Q: What does DFT-HSE06 give for CHfV₂ (space group No. 65) (on the lattice of HfTi2C)?
A: The electron spin polarization in an energy window around E_F is 5.35 % and the largest single-site spin moment (m_max) is 0.510 μ_B.